First-principles data

## tetragonal NaBaV2O6 in P4/mmm
PBE+U results
maximum spin magnetic moment on a single atom: 0.710 μB